DFT results

According to r²SCAN+U, Fe3O(TeO3)3Cl (P21/c) has a calculated VBM–CBM gap of 2.3 eV.
At the HSE level, K2ZnPdF6 (Fm-3m) shows a calculated VBM–CBM gap of 3.3 eV.